r2SCAN molecular dynamics run on GaN(0001), with H on three in four of the top Ga atoms, recoil ejection of N from the surface, kick along the outward normal to the N atom, which has 4 N-Ga bonds to the surface and lies 2.31 Å below the highest atom, 1.05 nm² cell at 0 K, one trajectory after a recoil of 11.93 eV finished: rise of the N (at 50.73 fs) = 3.51 Å, rise of the N (at 67.12 fs) = 4.01 Å, rise of the N (at 87.45 fs) = 4.51 Å